Calculated properties

| formula | space group | system | functional | electron affinity (EA) [eV] |
|---|---|---|---|---|
| ordered Hg0.75Zn0.25Te (11-20) surface | R3m, No. 160 | 4.5 Å thick layer | N12 | 3.38 |
| ordered Ba0.5Sr0.5Te (10-10) surface | R-3m, No. 166 | 8.3 Å thick layer | PBEsol | 3.23 |
| ZnAlPS (11-20) surface | R3m, No. 160 | 17.2 Å thick layer | r2SCAN+D3(BJ)-ATM | 3.82 |
| ordered SnS1.5Te0.5 | - | 2D slab | HISS | 5.25 |